Simulation summary

Crystal  Symmetry  Case  Method  Adsorption energy of H by RPBE [eV]  Adsorption energy of OH by RPBE [eV]  Adsorption energy of H less that of OH by RPBE [eV]
MgTi5Ga3  P63/mcm  (10-10) surface  RPBE  -1.15  -2.34  1.19